Within r2SCAN+rVV10, monoclinic Ti6ZrHfN8 in P2/m (remark: doubtful: it includes the strain energy of another functional's geometry) is found to have an energy of mixing from ZrTi3N4 and HfTi3N4 in the R-3m structure of 0.817 meV/atom.